Calculated properties

| Compound | Symmetry | System | Functional | Remark | Result |
|---|---|---|---|---|---|
| m-zirconia | - | Si-O pair (Si<sub>Zr</sub>–O<sub>i</sub>), charge +1, spin 1/2, about C1 symmetry, nucleus: O with 1 O at 1.32 Å, 1 Si at 1.85 Å and 1 Zr at 2.71 Å, part of the defect and with the most spin | r2SCAN on HSE06 geometries | in a test radical the isotropic part was over 25% off the all-electron value | isotropic ¹⁷O hyperfine constant A<sub>iso</sub> -69.3 MHz; ¹⁷O anisotropic HFCC A<sub>aniso</sub> (A∥ = A<sub>iso</sub> + 2A_aniso) -89.4 MHz |
| P substitution for Si at the Si-terminated NiSi<sub>2</sub>(111) ∥ Ti-terminated TiN(111) CSL interface | - | solute on an Si site 0.7 Å from the interface, one per 0.88 nm², 7:12 cell match, 10.9° rotation, TiN strain -2.8% and -2.8% | DFT (r2SCAN) | not checked against measurements; an idealized interface, with no sites tried inside the TiN | solute segregation energy, referenced to a substitutional site in bulk NiSi<sub>2</sub> (negative values favour segregation) -0.81 eV |
| Si–Si backbond rupture by HF<sub>2</sub>⁻ in an aqueous medium at a Si(100) site modeled as SiH<sub>2</sub>-Si on an edge of a Si10 cage with H termination | - | 3 additional explicit water molecules, 1 M etchant, associative mechanism | ωB97M-V/C-PCM//B3LYP-D4 | this method missed its lab check; the change with temperature is unreliable; rough, as its top isn't a saddle; B3LYP-D4 and ωB97M-V disagree, so the saddle may be misplaced | base-10 logarithm of the per-bond Eyring rate in s⁻¹ at 80 °C and an etchant concentration of 1 mol L⁻¹ -2.0 |
| SiHI<sub>3</sub> adsorbed on the (131) surface of C54-phase TiSi<sub>2</sub> with mixed Si/Ti termination (lattice parameters a < b < c) | - | - | rev-vdW-DF2 | this method missed its lab check; some starts fell apart, so it may be short-lived | adsorption energy, with more negative values meaning stronger binding -2.96 eV |
| amorphous In-Ga-Zn oxide (In:Ga:Zn = 1:2:1) | - | 12 non-hydroxyl O atoms (those within 4 Å of the defect) at interstitial H (charge -1; as a hydroxyl; nearest metals Zn at 2.2 Å, Ga at 2.2 Å, In at 2.7 Å, Zn at 2.8 Å and Ga at 3.1 Å) | DFT (r2SCAN) | not checked against measurements; a learned potential made the glass; metals trap two of the electrons, and in HSE06 such forms are almost never as stable as charge +1; without the cell's charged background, about 0.2 eV higher per unit of positive charge | initial-state ⟨E<sub>B</sub>(defect) − E<sub>B</sub>(no defect)⟩ for the O 1s level of the same atoms 0.00 eV |
| gaseous BMe2(OSiMe3) | - | name: dimethyl(trimethylsiloxy)borane | G0W0@ωB97X-D3(BJ)//ωB97X-D3(BJ) | not checked against measurements | IE of occupied level 12, numbered from the top with degenerate levels merged 22.1 eV; IE of occupied level 13, numbered from the top with degenerate levels merged 22.8 eV; IE of occupied level 14, numbered from the top with degenerate levels merged 23.1 eV; IE of occupied level 15, numbered from the top with degenerate levels merged 30.5 eV |
| amorphous indium gallium zinc oxide with an atomic ratio of In:Ga:Zn = 2:1:3 | - | O atom (bonded to 3 In and 1 Zn; 2.73 Å from the defect) at an O vacancy holding two H (charge 0; as two H on metals; the missing O was bonded to 3 In and 1 Zn; nearest metals In at 2.0 Å, Zn at 2.3 Å, In at 2.5 Å, In at 2.5 Å and Zn at 2.6 Å) | DFT (r2SCAN) | not checked against measurements; a learned potential made the glass; with the core hole its sign may differ | initial-state ΔBE(O 1s) vs. the O mean in the defect-free film 0.06 eV; O 1s binding energy shift without final-state effects, relative to the same atom in the absence of the defect -0.23 eV |
| tantalum | P4<sub>2</sub>/mnm, #136 | Ir<sub>i</sub> diffusion | PBEsol on r2SCAN geometries | not checked against measurements | transition-state solution energy of Ir, highest saddle, vs. elemental bulk Ir 2.60 eV |